Formula & Space group & Case & Functional & Remark & Mean electron effective mass [m_e] & experiment \\
\hline
Cd5ZnS5Se & P2 & - & DFT-PBEsol & - & 0.11 & - \\
rhombohedral WS2 & - & -2.25% biaxial strain parallel to (0001) & r2SCAN+D3(BJ) & - & 0.49 & - \\
orthorhombic barium zirconium titanium oxide (Ba2ZrTiO6) & Pmm2, orthorhombic & -2% biaxial strain parallel to (001) & DFT-PBEsol & - & 0.68 & - \\
3R-MoSSe & R3m, rhombohedral & +2% uniaxial deformation along [11-20], cell otherwise fixed & PBE+D3(BJ) & doubtful & 0.65 & - \\
SnS & - & sheet & MS2 & - & 0.21 & - \\
tetragonal barium scandium niobium oxide (Ba2ScNbO6) & P4/mmm, tetragonal & - & rev-vdW-DF2 & - & 0.43 & - \\
monoclinic CsRbGeBr3I3 & C2, monoclinic & keeping the CsRbSnBr3I3 lattice & rSCAN & - & 0.42 & - \\
rhombohedral indium gallium aluminum phosphide (InGa2Al2P5) & R3m, rhombohedral & +1.5% biaxial strain parallel to (11-20) & DFT-PBEsol & - & 0.12 & - \\
cubic perovskite KZnF3 & Pm-3m, cubic & - & r2SCAN+D4 & - & 0.46 & - \\
K2TaNbO6 & P4/mmm & +4.5% shear strain between [110] and [001] & WC & doubtful & 0.40 & - \\
Mg2TeS & P-4m2 & - & DFT-r2SCAN & - & 0.29 & - \\
triclinic Li3Te4TaO12 & P1, triclinic & -2.25% biaxial strain parallel to (001) & GLLB-SC & - & 1.18 & - \\
trigonal In3GaSe3S & P3m1, trigonal & under 8 GPa pressure & PBEsol+D3 & - & 0.30 & - \\
trigonal Cd2HgS2Se & P3m1, trigonal & - & GLLB-SC & - & 0.07 & - \\
monoclinic NaHHf2O5 & Cm, monoclinic & - & DFT-r2SCAN & - & 0.64 & - \\
trigonal magnesium mercury zinc telluride (MgHgZnTe3) & P3m1, trigonal & - & PBE+D3 & - & 0.04 & - \\
pre-perovskite PbTiO3 & I4/m & -0.75% biaxial strain in the (001) plane & DFT-PBE & - & 1.07 & - \\
rhombohedral LiBS2 & R3m, rhombohedral & under 6 GPa pressure & mBJ & - & 0.48 & - \\
monoclinic lanthanum yttrium aluminum oxide (La2YAlO6) & C2/m, monoclinic & keeping the La2ScAlO6 lattice & DFT-PBEsol & - & 0.99 & - \\
trigonal cadmium sulfide (CdS) & P3m1, trigonal & - & DFT (LDA) & - & 0.11 & CdS (wurtzite, P63mc): electron mass 0.204 m_e (300 K) \\
trigonal InGaBN3 & P3m1, trigonal & - & DFT-PBEsol & - & 0.18 & - \\
orthorhombic calcium magnesium fluoride (Ca2MgF6) & Immm, orthorhombic & - & DFT-PBEsol & - & 0.54 & - \\
trigonal lanthanum hafnium tantalum oxide (LaHfTaO6) & P312, trigonal & - & DFT-PBEsol & - & 1.64 & - \\
Sc2GaIn3N6 & Cm & -3% biaxial strain in the (100) plane, other dimensions held & DFT-PBE & doubtful & 0.26 & - \\
tetragonal magnesium zinc telluride (MgZn2Te3) & P-4m2, tetragonal & +6.75% [100]/[001] shear strain & DFT-PBE & - & 0.12 & - \\
HgCl2 & - & sheet & GLLB-SC & - & 0.76 & - \\
cubic cesium potassium indium iodide (Cs2KInI6) & Fm-3m, cubic & -1.2% biaxial strain parallel to (001) & DFT-PBE & - & 0.31 & - \\
MgCd2S3 & P63mc & - & DFT-PBE & - & 0.17 & - \\
CaB2SnO6 & R-3 & at 6 GPa & DFT-PBEsol & - & 0.71 & - \\
cubic barium neodymium protactinium oxide (Ba2NdPaO6) & Fm-3m, cubic & - & DFT-PBEsol & - & 1.99 & - \\
Zn5HgS6 & P3m1 & on the lattice of Cd5HgS6 & GLLB-SC & - & 0.14 & - \\
AlBiFe2O6 & R3 & -1.5% uniaxial strain along [0001] & DFT-PBEsol & - & 1.62 & - \\